| Crystal | Space group | System | Functional | Result |
|---|---|---|---|---|
| Rb2K2AuBr2Cl | P2/m | - | PBEsol | shear modulus (Hill average) 7.19 GPa; Young's modulus (Hill average) 18.51 GPa; highest zone-centre vibration of the computed cell 127.4 cm⁻¹; energy of mixing from Rb4AuBr2Cl and K4AuBr2Cl in the P2/m structure 4.150 meV/atom; Poisson's ratio (Hill average) 0.286; longitudinal speed of sound in a polycrystal 2.577 km/s |
| Ge3Si(001) surface | P2_1/m | hydrogen-terminated film, 13.0 Å thick | HSE06 | distance between the film's outermost nuclei other than H 10.50 Å; shortest distance between two atoms other than H 2.390 Å |